r2SCAN+rVV10 predicts that P42/m PdS(001) on P42/mnm MgTa2O6(100) has a work of separation per unit area of 0.430 J/m^2, a shortest distance across the interface of 2.16 Å and an interfacial dipole of 0.678 eV.